First-principles data

Q: What does r2SCAN meta-GGA give for tetragonal Li₂HgSb (P4/nmm, #129)?
A: The net magnetic moment is 0.00 μB/atom.